## Hf3C2Cl2 [R-3m], no spin
r²SCAN results
density: 8.96 g/cm³
cohesive energy: 6.79 eV/atom
states at Fermi level: 0.186 per eV per atom

## Ag2GaTe3 [Cc]
r2SCAN+rVV10 results
formation energy: -0.2 eV/atom

## La3HgO2 [Immm]
r²SCAN results
formation energy: -2.2 eV/atom

## AgCuZnSiTe4 [I-4]
HSE06+D3 results
volume: 27 Å³/atom